Ba2TiSnO6 [Pmm2], at 9 GPa / rigid-ion Morse (force field) (remark: doubtful) / cell volume per atom 12.8 Å³/atom
SiSn [P63mc], +0.5% biaxial strain in the (0001) plane / GFN1-xTB (tight binding) (remark: without LO-TO splitting) / maximum zone-center phonon frequency (no LO-TO splitting) 359 cm⁻¹